* CaZnSn [P63/mmc]: DFT-r2SCAN DOS near EF (about ±0.2 eV) 0.170 states/eV per atom
* FeIr3 [I4/mmm]: DFT-HSE06 DOS near EF (about ±0.2 eV) 0.441 states/eV per atom, DOS spin polarization near EF 0.66 %, maximum site-projected spin moment 3.578 μB
* V6NO [R-3], using the Ti6NO cell parameters: DFT (LDA) DOS near EF (about ±0.2 eV) 1.232 states/eV per atom
* Nb4Al [Fmmm], under uniaxial strain of +1.5% in the [001] direction: DFT-r2SCAN DOS near EF (about ±0.2 eV) 0.916 states/eV per atom, energy relative to the unstrained structure 1.868 meV atom⁻¹, σ (uniaxial, tension positive) 2.798 GPa